orthorhombic BiHfTaO$_6$ (Pna2$_1$, No. 33), neutral missing O atom (VO)
functional: r2SCAN
net moment change per monovacancy (ΔM$_{vac}$): 0.00 μB

rhombohedral GeSe (R3m), neutral Se vacancy
functional: r2SCAN+D4
net moment change per monovacancy (ΔM$_{vac}$): 0.00 μB

Zn3Al3O8 (R-3m), neutral O vacancy
functional: r2SCAN
net moment change per monovacancy (ΔM$_{vac}$): -2.04 μB

orthorhombic V$_2$SiO$_4$ (Imma, No. 74), neutral missing Si atom (Va$_\text{Si}$)
functional: r2SCAN
net moment change per monovacancy (ΔM$_{vac}$): 1.53 μB

orthorhombic Ag$_2$S$_3$ (Fdd2, No. 43), neutral missing Ag atom (VAg)
functional: r2SCAN+rVV10
net moment change per monovacancy (ΔM$_{vac}$): 0.00 μB

cubic CuAl (Pm-3m, No. 221), neutral missing Cu atom (VCu)
functional: r2SCAN
net moment change per monovacancy (ΔM$_{vac}$): 0.00 μB

tetragonal Ag$_2$ZnGeSe$_4$ (I-42m, No. 121), neutral missing Ge atom (VGe)
functional: r2SCAN+rVV10
net moment change per monovacancy (ΔM$_{vac}$): 0.00 μB

monoclinic Pb$_4$PtIr$_3$O$_{14}$ (C2/m, No. 12), neutral missing O atom (VO)
functional: r2SCAN
net moment change per monovacancy (ΔM$_{vac}$): 0.00 μB

rhombohedral La$_7$Al$_8$ThO$_{24}$ (R32, No. 155), neutral missing O atom (VO)
functional: r2SCAN
net moment change per monovacancy (ΔM$_{vac}$): 0.00 μB

orthorhombic Pt$_{11}$Ge$_6$ (Imm2, No. 44), neutral missing Pt atom (VPt)
functional: r2SCAN
net moment change per monovacancy (ΔM$_{vac}$): 0.00 μB

rhombohedral Sr$_2$La$_2$SiTe$_2$Se (R-3m, No. 166), neutral missing Se atom (VSe)
functional: r2SCAN+rVV10
net moment change per monovacancy (ΔM$_{vac}$): 1 μB

tetragonal Ti$_6$C$_2$N (P4$_2$/mnm, No. 136), neutral missing N atom (VN)
functional: r2SCAN
net moment change per monovacancy (ΔM$_{vac}$): 0.00 μB

NaCl-type manganese mononitride, neutral missing N atom (VN)
functional: r2SCAN
net moment change per monovacancy (ΔM$_{vac}$): 0.04 μB

triclinic Na$_2$Mo$_3$Se$_4$ (P-1, No. 2), neutral missing Se atom (VSe)
functional: r2SCANh
net moment change per monovacancy (ΔM$_{vac}$): 0.00 μB

CuMg2N2 (I4/mmm), neutral Mg vacancy
functional: r2SCAN+rVV10
net moment change per monovacancy (ΔM$_{vac}$): 0.41 μB

Ag2Se (Cmcm), neutral Ag vacancy
functional: r2SCAN
net moment change per monovacancy (ΔM$_{vac}$): 0.00 μB